Simulation summary

According to r2SCAN, La3AuAl3Sn2 (P-62m) has a minimum gold–aluminum bond distance d_min of 2.81 Å, a minimum lanthanum–gold bond distance d_min of 3.05 Å and a minimum aluminum–tin bond distance d_min of 3.09 Å.